Simulation summary

| formula | case | theory | remark | result |
|---|---|---|---|---|
| a-SiO$_2$ (4.1 OH/nm²) | reaction O-H* + MoCl5 → O-MoCl4* + HCl at a full inhibitor layer of 1,3-dimethylimidazol-2-ylidene (bound by IMe + H* → C5H9N2*; 0.7 per nm²), lateral cell area: 1.45 nm² | HSE06-D3(BJ)//r²SCAN+rVV10 | not checked against measurements; one patch of a glass that a learned potential made; the slab has a lower form | transition-state energy relative to the separated reactants -0.27 eV; energy barrier with respect to the adsorbed state 2.02 eV; inhibitor-induced shift in transition-state energy (inhibited minus uninhibited surface, each at its best site) 0.24 eV; reaction energy to the adsorbed products, relative to the separated reactants -0.53 eV; reaction energy from the separated reactants to the separated products -0.68 eV |
| clean Ru(0001) | reaction Ta(NMe2)5 → C10H29N5Ta* + H* (by C-H scission; Ta(NMe2)5 = pentakis(dimethylamido)tantalum) at a full inhibitor layer of (dimethylamino)trimethylsilane (bound by SiMe3(NMe2) → SiC5H14N* + ½ H2; 1.9 per nm²), less one molecule per cell,, lateral cell area: 1.57 nm² | optB88-vdW//r²SCAN+rVV10 | not checked against measurements | transition-state energy relative to the separated reactants -0.80 eV; energy barrier with respect to the adsorbed state 0.75 eV; inhibitor-induced shift in transition-state energy (inhibited minus uninhibited surface, each at its best site) 0.51 eV; reaction energy to the adsorbed products, relative to the separated reactants -1.53 eV |
| Si$_{52}$N$_{56}$H$_{16}$ model of Si-rich a-SiN:H with 13% hydrogen content | reaction Si-H + H2O → Si-OH + H2 of one molecule with one Si-H bond, attack at Si bearing 1 H and 3 N, leaving H attached to 1 Si, one 1.48 Å bond chosen as representative | r²SCAN on r²SCAN+rVV10 geometries | barely checked against measurements; the glass is a bond-switching model; probably about 0.2 eV too low, to judge by coupled cluster on molecules | transition-state energy relative to the gas-phase molecule and pristine glass 1.47 eV; transition-state energy above the molecule's lowest state beside the bond 1.81 eV |
| Si$_2$N$_2$O glass | reaction Si-O + HBr → Si-Br + H-O of one molecule with one Si-O bond, at a typical Si–O–Si linkage of 135°, breaking bond 1.63 Å, target Si bonded to 2 O and 2 N, leaving O to 2 Si | r²SCAN+rVV10 | barely checked against measurements; a learned potential made the glass; probably about 0.2 eV too low, to judge by coupled cluster on molecules; the highest of 2 saddles | transition-state energy relative to the gas-phase molecule and pristine glass 3.62 eV; transition-state energy above the molecule's lowest state beside the bond 0.32 eV |
| clean Co(0001) | reaction MoO2Cl2 → MoO2Cl* + Cl* at a full inhibitor layer of 3-hexyne (bound by hexyne → C6H9* + ½ H2; 3.4 per nm²), less one molecule per cell,, lateral cell area: 1.47 nm² | optB88-vdW//r²SCAN+rVV10 | not checked against measurements; from a constrained structure, not a true saddle; the reference layer relaxed to a lower form | transition-state energy relative to the separated reactants -2.45 eV |
| amorphous Si$_3$N$_4$ with 4.3×10¹⁴ cm⁻² NH$_2$ and 4.3×10¹⁴ cm⁻² NH | reaction Ru(tmm)(CO)3 → Ru(tmm)(CO)2* + CO (Ru(tmm)(CO)3 = tricarbonyl(trimethylenemethane)ruthenium) at a full inhibitor layer of trichloro(propyl)silane (bound by Si(nPr)Cl3 + H* → SiC3H7Cl2* + HCl; 2.6 per nm²), less one molecule per cell,, lateral cell area: 1.16 nm² | ωB97M-V//r²SCAN+rVV10 | not checked against measurements; an unconfirmed saddle; its edge-sharing tetrahedra may be unusually reactive; one patch of a glass that a learned potential made; the slab has a lower form | transition-state energy relative to the separated reactants 1.26 eV; energy barrier with respect to the adsorbed state 1.84 eV; inhibitor-induced shift in transition-state energy (inhibited minus uninhibited surface, each at its best site) 0.41 eV |
| a-Al$_2$O$_3$ (7.2 OH/nm²) | reaction [C2H5O]* + MoO2Cl2 → Cl* + [C2H5O]MoO2Cl at a full inhibitor layer of ethanol (bound by EtOH + OH* → C2H5O* + H2O; 5.4 per nm²), lateral cell area: 1.11 nm² | optB88-vdW//r²SCAN+rVV10 | not checked against measurements; an unconfirmed saddle; one patch of a glass that a learned potential made; the slab has a lower form | transition-state energy relative to the separated reactants -0.65 eV; energy barrier with respect to the adsorbed state 0.26 eV |
| clean Mo(110) | reaction MoCl5 → MoCl4* + Cl* at a full inhibitor layer of methanesulfonic acid (bound by MeSO3H → CH3SO3* + ½ H2; 5.9 per nm²), less one molecule per cell,, lateral cell area: 1.54 nm² | r²SCAN+rVV10 | not checked against measurements; a higher saddle may lie on the way; an unconfirmed saddle; the reference layer relaxed to a lower form | transition-state energy relative to the separated reactants -0.79 eV |
| SiOₓ (amorphous, x = 1.75, cell formula Si$_{40}$O$_{70}$) | reaction Si-Si + HF → Si-F + H-Si of one molecule with one Si-Si bond, at one 2.29 Å bond selected for low transition-state energy, attacked Si coordinated by 3 O and 1 Si, leaving Si by 3 O and 1 Si, its other bonds at 100°, 109° and 120° to the breaking bond | r²SCAN+rVV10 | barely checked against measurements; the glass is a bond-switching model; other bonds change too; probably about 0.2 eV too low, to judge by coupled cluster on molecules | transition-state energy relative to the gas-phase molecule and pristine glass 1.10 eV; transition-state energy above the molecule's lowest state beside the bond 1.02 eV |
| clean Cu(111) | reaction [C4H9S]* + Hf(NMe2)4 → NMe2* + [C4H9S]Hf(NMe2)3* (Hf(NMe2)4 = tetrakis(dimethylamido)hafnium) at a full inhibitor layer of diethyl sulfide (bound by Et2S → C4H9S* + ½ H2; 2.7 per nm²), less one molecule per cell,, lateral cell area: 1.48 nm² | optB88-vdW//r²SCAN+rVV10 | not checked against measurements | transition-state energy relative to the separated reactants 0.58 eV; energy barrier with respect to the adsorbed state 1.77 eV; reaction energy to the adsorbed products, relative to the separated reactants 0.16 eV |
| clean W(110) | reaction Ru(EtCp)2 → Ru(EtCp)* + EtCp* (Ru(EtCp)2 = bis(ethylcyclopentadienyl)ruthenium), lateral cell area: 1.13 nm² | RPBE//r²SCAN+rVV10 | r2SCAN+rVV10 missed its lab check on barriers; a higher saddle may lie on the way; crowded by its periodic images | transition-state energy relative to the separated reactants -0.27 eV |
| TiN(111) fully covered by NH groups sitting where the next N atoms would be | reaction N-H* + MoCl5 → N-MoCl4* + HCl, lateral cell area: 0.93 nm² | r²SCAN+rVV10 | this method missed its lab check on barriers; a lower path may exist | transition-state energy relative to the separated reactants -1.01 eV |